DFT results

Within HSE06 ΔSCF on r2SCAN geometries, the O self-interstitial next to the O self-interstitial in baddeleyite (zirconia) (charge +2, atom: Zr with 8 O at 2.08 to 2.35 Å, 2.2 Å from the defect) (remark: such values missed their lab check, which had only other elements) is found to have a Zr 3d XPS chemical shift relative to the defect-free host of 0.67 eV.